Computed values

HSE06 gives TiP-type MoC (under 12 GPa pressure) (remark: without LO-TO splitting) a highest Γ-point phonon frequency of 760 cm-1.
r2SCAN predicts that triclinic ordered InAl₀.₅Ga₀.₅BP₃ [P1, No. 1] (remark: without LO-TO splitting) has a highest Γ-point phonon frequency of 690 cm-1.
r2SCAN predicts that monoclinic V₅Ni [P2/m, No. 10] ((001) in-plane biaxial strain of +0.5%) (remark: without LO-TO splitting) has a highest Γ-point phonon frequency of 304 cm-1.
r2SCAN predicts that orthorhombic ordered HgS₀.₇₅Se₀.₂₅ [Pmm2, No. 25] (remark: without LO-TO splitting) has a highest Γ-point phonon frequency of 267 cm-1.